DFT results

La2O3(0001) (hexagonal, hydroxylated, 10.0 OH/nm²), Mo atom (bonded to 6 F, and to O of the surface) of intact adsorbed MoF6, at a coverage of 0.83/nm² by r2SCAN on r2SCAN+rVV10 geometries (remark: one of several forms of this termination; the surface is metastable, as it has a lower form; a bond of the surface opens) => initial-state Bader charge of Mo (no core hole) 3.05 e
non-crystalline SiO2 carrying 4.1 OH per nm² of surface, Mo atom (bonded to 5 Cl, and to O of the surface) of intact adsorbed MoCl5, at a coverage of 0.69/nm² by r2SCAN on r2SCAN+rVV10 geometries (remark: one small patch, and a learned potential made the glass; the surface is metastable, as it has a lower form) => initial-state Bader charge of Mo (no core hole) 2.14 e, Bader charge on Mo in the core-hole state, including the charge of the hole 1.81 e, Mo local magnetic moment (spin part, ground state) 0.84 Bohr magnetons, spin magnetic moment localised on the molybdenum site with the core-level vacancy present 0.74 Bohr magnetons, adsorbate Bader electron gain in the core-hole state (overstates charge transfer) 0.20
pristine Mo(110), surface Mo atom (bonded to 10 Mo, and to 2 C of the adsorbate; 0.1 Å above the adsorbate-free surface's top heavy atom) beside intact adsorbed 2,2,6,6-tetramethyl-3,5-heptanedione (enol), at a coverage of 0.65/nm² by r2SCAN on r2SCAN+rVV10 geometries => initial-state Bader charge of Mo (no core hole) 0.28 e, Bader charge on Mo in the core-hole state, including the charge of the hole -0.19 e